Within Meep, on r2SCAN, Cu₂SnS₂Cl₂ [R3̄m] is found to have a wire grid polarizer contrast ratio at 193 nm of 29.0 dB and a wire-grid polarizer transmittance at 193 nm of 30 %.
Ca2La(O2)2F3 [Cmcm] was studied in HSE, where its calculated bandgap equals 5.6 eV.
Within r2SCAN+U, Mn₃Ta₂O₈ (1 2 1) [I4₁/a] is found to have a surface energy per unit area of 1.0 J m⁻².
W₂MoTc [Fm3̄m] was studied in r²SCAN, where its net magnetization equals 0.0 μ_B/atom.
Within GGA-PBEsol, MgSnN₂ (magnesium tin nitride) [P4̄m2] (temperature: 300) is found to have a largest eigenvalue of the κ_l tensor at room temperature (Peierls–Boltzmann equation, DFT-PBEsol) of 86.07 W m⁻¹ K⁻¹, a directionally averaged isotopically pure lattice thermal conductivity κ_lat at room temperature from the Boltzmann transport equation with the PBEsol functional of 91.03 W m⁻¹ K⁻¹, a relative contribution of four-phonon processes to the scattering of heat-carrying modes at room temperature, from the Boltzmann transport equation with the PBEsol functional of 3.4 %, a thermal-conductivity-weighted median phonon mean free path Λ_50 at room temperature (Boltzmann transport, PBEsol) of 173.1 nm, a PBEsol lattice thermal conductivity κ_a at room temperature from the Peierls–Boltzmann equation of 86.07 W m⁻¹ K⁻¹ and a κ_L along b at room temperature (BTE, PBEsol) of 86.07 W m⁻¹ K⁻¹.
Within r²SCAN, FeNi₂Pt [P4/mmm] is found to have a volume of 12 Å³ per atom.
V₇Fe₁₇Ga₄Al₄ [I4/mmm] was studied in r²SCAN, where its mass per unit volume equals 7.24 g/cm^3, its formation energy with respect to competing phases equals 34 meV atom⁻¹, its cohesive energy equals 4.49 eV per atom and its DOS(E_F) equals 0.38 per eV per atom.
Measurements on SiO2 (amorphous, vitreous) find a formation enthalpy of -903.49 kJ/mol (298 K). Within r2SCAN0, pyrite-type silicon dioxide is found to have a ΔE_f of -2.5 eV per atom.
Within HSE, CuBe₃AlO₅ [R3m] is found to have a calculated bandgap of 3.7 eV.
WMoS4 [P-6m2] (temperature: 300) was studied in Boltzmann equation in r2SCAN+rVV10, where its isotropically averaged lattice contribution to the thermal conductivity at room temperature (vdW-corrected r2SCAN) equals 97.1 W m⁻¹ K⁻¹, its minimum over directions of the lattice thermal conductivity κ_l at room temperature from r2SCAN Boltzmann transport equals 1.79 W m⁻¹ K⁻¹, its κ_ph anisotropy ratio (max/min, 300 K, r2SCAN-BTE) equals 80.64, its average phonon linewidth-to-frequency ratio at room temperature from the Boltzmann transport equation with r2SCAN equals 0.17 % and its fraction of the phonon thermal conductivity carried by interband tunneling at room temperature (r2SCAN BTE) equals 0.03 %.
AgAlSi₂As₄ [I4̄] was studied in r2SCANh, where its ε_inf equals 11.02, its lowest Γ-point optical vibrational wavenumber equals 66 cm-1 and its highest phonon frequency at Γ with the non-analytical term correction equals 415 cm-1.
Within HSE, YScO₂S [P3m1] is found to have a calculated bandgap of 3.7 eV.